DFT results

At the r2SCAN level, MgTa6C3S6 (space group C2/m) shows an enthalpy of formation of -1.1 eV atom⁻¹.